DFT results

According to r2SCAN meta-GGA, an O atom (bonded to 2 Ga and 1 Zn; 2.99 Å from the defect) at an O vacancy holding two H (charge +2; as one H on metal and a hydroxyl; the missing O was bonded to 2 In and 2 Zn; nearest metals In at 2.0 Å, In at 2.2 Å, Zn at 2.2 Å, Zn at 2.3 Å and Ga at 3.4 Å) in amorphous InGaZnO4 of low density (5.24 g/cm³) (remark: not checked against measurements; a learned potential made the glass; without the cell's charged background, about 0.2 eV higher per unit of positive charge; with the core hole its sign may differ) has an initial-state O 1s binding-energy shift (relative to its element's mean in the defect-free film) of -0.39 eV and an initial-state O 1s binding-energy shift (relative to the same atom without the defect) of 0.22 eV.